Computed values

DFT (PBE) run on Ir-Cu-Al compound IrCu5Al4 (C2/m, no. 12), (010) surface, 4.0 Å slab (remark: doubtful: it includes the strain energy of another functional's geometry) finished: surface energy = 1.34 J/m²
PBE+D3(BJ) run on ScBiSb2Te6 (Pm), sheet, 2 layers (remark: doubtful) finished: hole mass (harmonic mean over directions) = 0.464 m_e
DFT (PBE) run on InSb3Se2Te4 (Cm), (010) surface, 8.4 Å film finished: mean distance to the nearest neighbour = 2.724 Å, distance between the film's outermost nuclei = 11.01 Å, shortest distance between two atoms = 2.557 Å
DFT (PBE) run on strontium zinc tungsten oxide (Sr2ZnWO6) (P21/c, no. 14), (010) surface, 5.6 Å slab finished: ionization potential = 5.35 eV
RPBE run on tantalum boride (TaB), slab model of the (001) surface, approximately 8 Å thick, with Nb on the outermost Ta sites (remark: doubtful) finished: density of states within about 0.2 eV of the Fermi level = 0.273 states/eV per atom
DFT (r2SCAN) run on Ru-Co-Cu compound RuCoCu2 (P3m1, no. 156), (11-20) surface, 7.7 Å slab (remark: doubtful: it includes the strain energy of another functional's geometry) finished: surface energy = 2.16 J/m²
r2SCAN+D4 run on SO6I2 (C2/c), sheet, 1 layer finished: ionization potential = 7.73 eV
DFT (PBE) run on ScAl3N4 (Pm-3m) finished: highest zone-centre vibration of the computed cell = 692.8 cm⁻¹, energy of mixing from ScN and AlN in the Fm-3m structure = 150.0 meV/atom